First-principles data

| Compound | Symmetry | Case | Functional | Remark | Surface energy σ [J/m²] |
|---|---|---|---|---|---|
| Fe3Co4Si | I4/mmm | (101) surface | r²SCAN | - | 2.8 |
| (100)-oriented MnCo2Ga8 surface | Cmmm | - | r²SCAN | - | 1.0 |
| (0001)-oriented alpha-dirhodium trioxide surface | - | - | r²SCAN | - | 1.6 |
| (10-12)-oriented BaAuGa surface | P63/mmc | - | LDA | perhaps lowered by a distortion | 0.6 |
| (101)-oriented ZnGaAlSe4 surface | I-4 | - | r²SCAN | - | 0.5 |
| (10-11)-oriented ScFe6Ge6 surface | P6/mmm | - | r²SCAN | - | 1.5 |
| (11-22)-oriented Zr5Al3C surface | P63/mcm | - | r²SCAN | - | 1.9 |
| (111)-oriented LiNdSn2O6 surface | Pmc21 | - | r²SCAN | - | 1.3 |